Calculated properties

bare W(110) surface, reaction HfCp(OMe)3 → Hf(C5H5)(OMe)2* + OMe* (HfCp(OMe)3 = (cyclopentadienyl)trimethoxohafnium) at a full inhibitor layer of butanethiol (bound by BuSH → C4H9S* + ½ H2; 6.1 per nm²), in-plane cell area 1.48 nm², pressure of the gas 10 Pa; transition-state theory on rev-vdW-DF2//r2SCAN+rVV10 (remark: not checked against measurements; from a constrained structure, not a true saddle; the final products' energy is unknown; the inhibitors move aside, over an unknown barrier; with estimated vibrations); log10 of the net turnover frequency in s⁻¹ at 150 °C, neglecting competing reactions: -98.1; log10 of the net turnover frequency in s⁻¹ at 250 °C, neglecting competing reactions: -80.6; log10 of the net turnover frequency in s⁻¹ at 350 °C, neglecting competing reactions: -68.6
hydroxylated hexagonal La₂O₃(0001) (10.0 OH/nm²), reaction C6H6N* + H* → aniline at a full inhibitor layer of aniline (bound by aniline + OH* → C6H6N* + H2O; 3.3 per nm²), lateral cell area: 1.20 nm²; transition-state theory on rev-vdW-DF2//r2SCAN+rVV10 (remark: r2SCAN+rVV10 missed its lab check on layers' densities and losses; other bonds change too; the loss may only thin the layer; the slab has a lower form; the surface has many forms, and lower ones may exist); log10 of the net turnover frequency in s⁻¹ at 150 °C, neglecting competing reactions: 4.7; log10 of the net turnover frequency in s⁻¹ at 250 °C, neglecting competing reactions: 7.1; log10 of the net turnover frequency in s⁻¹ at 350 °C, neglecting competing reactions: 8.4; log10 of the net turnover frequency in s⁻¹ at 450 °C, neglecting competing reactions: 9.1
bare Ru(0001) surface, reaction Ru(tmm)(CO)3 → C7H5O3Ru* + H* (by C-H scission; Ru(tmm)(CO)3 = tricarbonyl(trimethylenemethane)ruthenium) at a full inhibitor layer of 1,3-diisopropylimidazol-2-ylidene (bound by IiPr → C9H15N2* + ½ H2; 1.9 per nm²), in-plane cell area 1.57 nm², pressure of the gas 10 Pa; transition-state theory on r2SCAN+rVV10 (remark: not checked against measurements; assumes that the H is carried off; the inhibitors move aside, over an unknown barrier; with estimated vibrations); log10 of the net turnover frequency in s⁻¹ at 150 °C, neglecting competing reactions: -5.5; log10 of the net turnover frequency in s⁻¹ at 250 °C, neglecting competing reactions: -4.7; log10 of the net turnover frequency in s⁻¹ at 350 °C, neglecting competing reactions: -4.1
hydroxylated monoclinic HfO₂(1̄11) surface with 2.3 terminal and 2.3 bridging OH groups per nm², reaction Ru(EtCp)2 → Ru(EtCp)* + EtCp* (Ru(EtCp)2 = bis(ethylcyclopentadienyl)ruthenium), in-plane cell area 1.31 nm², pressure of the gas 10 Pa; transition-state theory on optB88-vdW//r2SCAN+rVV10 (remark: r2SCAN+rVV10 missed its lab check on sticking probabilities; the product can fall back, so it assumes a further step that takes 1 s; with estimated vibrations); log10 of the net turnover frequency in s⁻¹ at 150 °C, neglecting competing reactions: -21.5; log10 of the net turnover frequency in s⁻¹ at 250 °C, neglecting competing reactions: -20.1; log10 of the net turnover frequency in s⁻¹ at 350 °C, neglecting competing reactions: -19.1; log10 of the net turnover frequency in s⁻¹ at 450 °C, neglecting competing reactions: -18.4
bare Si-Co-Si-terminated CoSi₂(111) surface, reaction MoF6 → MoF5* + F*, in-plane cell area 1.10 nm², pressure of the gas 10 Pa; transition-state theory on optB88-vdW//r2SCAN+rVV10 (remark: r2SCAN+rVV10 missed its lab check on sticking probabilities; a higher saddle may lie on the way; a lower path may exist; a structure isn't fully relaxed; includes a rearrangement of the surface; other bonds change too; the adsorbed molecule has a nearly broken bond; the product can fall back, so it assumes a further step that takes 1 s; the saddle covers only part of the step; the saddle may be that of another motion); log10 of the net turnover frequency in s⁻¹ at 150 °C, neglecting competing reactions: 4.2; log10 of the net turnover frequency in s⁻¹ at 250 °C, neglecting competing reactions: 4.2; log10 of the net turnover frequency in s⁻¹ at 350 °C, neglecting competing reactions: 4.2; log10 of the net turnover frequency in s⁻¹ at 450 °C, neglecting competing reactions: 3.6
(110)-oriented Mo with a (2×1) superstructure of O in threefold hollows (one O per two surface Mo atoms), reaction [C4H9S]* + Hf(NMe2)4 → NMe2* + [C4H9S]Hf(NMe2)3 (Hf(NMe2)4 = tetrakis(dimethylamido)hafnium) at a full inhibitor layer of butanethiol (bound by BuSH → C4H9S* + ½ H2; 5.0 per nm²), in-plane cell area 1.82 nm², pressure of the gas 10 Pa; transition-state theory on r2SCAN+rVV10 (remark: not checked against measurements; from a constrained structure, not a true saddle; the final products' energy is unknown; with estimated vibrations); log10 of the net turnover frequency in s⁻¹ at 150 °C, neglecting competing reactions: -44.5; log10 of the net turnover frequency in s⁻¹ at 250 °C, neglecting competing reactions: -37.4; log10 of the net turnover frequency in s⁻¹ at 350 °C, neglecting competing reactions: -32.6
α-cristobalite SiO₂(101) surface with a single-silanol density of 4.9 nm⁻², reaction O-H* + RuCp2 → O-Ru(C5H5)* + CpH (RuCp2 = bis(cyclopentadienyl)ruthenium), in-plane cell area 1.63 nm², pressure of the gas 10 Pa; transition-state theory on rev-vdW-DF2//r2SCAN+rVV10 (remark: this method missed its lab check on sticking probabilities; the product can fall back, so it assumes a further step that takes 1 s); log10 of the net turnover frequency in s⁻¹ at 150 °C, neglecting competing reactions: -19.3; log10 of the net turnover frequency in s⁻¹ at 250 °C, neglecting competing reactions: -15.3; log10 of the net turnover frequency in s⁻¹ at 350 °C, neglecting competing reactions: -12.0; log10 of the net turnover frequency in s⁻¹ at 450 °C, neglecting competing reactions: -9.7
wz-CoO(0001) with 5.7 bridging OH nm⁻², as a model of the native oxide on cobalt, reaction C3H9Si* + H2 → C3H10Si + H* at a full inhibitor layer of (dimethylamino)trimethylsilane (bound by SiMe3(NMe2) + H* → SiC3H9* + C2H7N; 2.8 per nm²), in-plane cell area 1.40 nm², pressure of the gas 10 Pa; transition-state theory on rev-vdW-DF2//r2SCAN+rVV10 (remark: r2SCAN+rVV10 missed its lab check on layers' densities and losses; this method nearly closes the oxide's gap; with estimated vibrations); log10 of the net turnover frequency in s⁻¹ at 150 °C, neglecting competing reactions: -14.6; log10 of the net turnover frequency in s⁻¹ at 250 °C, neglecting competing reactions: -11.3; log10 of the net turnover frequency in s⁻¹ at 350 °C, neglecting competing reactions: -9.0; log10 of the net turnover frequency in s⁻¹ at 450 °C, neglecting competing reactions: -7.3
wurtzite-phase ZnO(0001) hydroxylated to a coverage of 5.6 bridge-bonded OH per nm², reaction O-H* + HfCl4 → O-HfCl3* + HCl at a full inhibitor layer of aniline (bound by aniline + OH* → C6H6N* + H2O; 4.9 per nm²), less one molecule per cell,, in-plane cell area 1.44 nm², pressure of the gas 10 Pa; transition-state theory on optB88-vdW//r2SCAN+rVV10 (remark: not checked against measurements; from a constrained structure, not a true saddle; other bonds change too; the polar slab has an unscreened field; the reference layer relaxed to a lower form; the true top may be higher; with estimated vibrations); log10 of the net turnover frequency in s⁻¹ at 150 °C, neglecting competing reactions: -10.5; log10 of the net turnover frequency in s⁻¹ at 250 °C, neglecting competing reactions: -8.7; log10 of the net turnover frequency in s⁻¹ at 350 °C, neglecting competing reactions: -7.4
clean TiN(100) surface, reaction Mo(CO)6 → Mo(CO)5* + CO* at a full inhibitor layer of methanethiol (bound by MeSH → CH3S* + ½ H2; 6.2 per nm²), less one molecule per cell,, in-plane cell area 1.78 nm², pressure of the gas 10 Pa; transition-state theory on r2SCAN+rVV10 (remark: not checked against measurements; the product can fall back, so it assumes a further step that takes 1 s; with estimated vibrations); log10 of the net turnover frequency in s⁻¹ at 150 °C, neglecting competing reactions: -18.2; log10 of the net turnover frequency in s⁻¹ at 250 °C, neglecting competing reactions: -17.8; log10 of the net turnover frequency in s⁻¹ at 350 °C, neglecting competing reactions: -17.4
OH/H-terminated Si(100)-(2×1) (one of each per dimer, all OH on the same side of the dimer row), reaction Si-H* + MoCl5 → Si-Cl* + MoHCl4 at a full inhibitor layer of (dimethylamino)trimethylsilane (bound by SiMe3(NMe2) + H* → SiC3H9* + C2H7N; 3.4 per nm²), less one molecule per cell,, in-plane cell area 1.18 nm², pressure of the gas 10 Pa; transition-state theory on optB88-vdW//r2SCAN+rVV10 (remark: not checked against measurements; an electron may have moved between the precursor and the surface; an unconfirmed saddle; with estimated vibrations); log10 of the net turnover frequency in s⁻¹ at 250 °C, neglecting competing reactions: -2.6; log10 of the net turnover frequency in s⁻¹ at 400 °C, neglecting competing reactions: -2.0; log10 of the net turnover frequency in s⁻¹ at 550 °C, neglecting competing reactions: -1.7
4H-SiC(0001), with one OH on each top Si atom, reaction O-H* + HfCp(NMe2)3 → O-Hf(C5H5)(NMe2)2* + HNMe2 (HfCp(NMe2)3 = (cyclopentadienyl)tris(dimethylamido)hafnium), 0.98 nm² cell, gas at 10 Pa; transition-state theory on r2SCAN+rVV10 (remark: this method missed its lab check on sticking probabilities; a higher saddle may lie on the way; on the hexagonally stacked one of this polytype's two terraces); log10 of the net turnover frequency in s⁻¹ at 150 °C, neglecting competing reactions: 2.7; log10 of the net turnover frequency in s⁻¹ at 250 °C, neglecting competing reactions: 1.5; log10 of the net turnover frequency in s⁻¹ at 350 °C, neglecting competing reactions: 0.6; log10 of the net turnover frequency in s⁻¹ at 450 °C, neglecting competing reactions: 0.1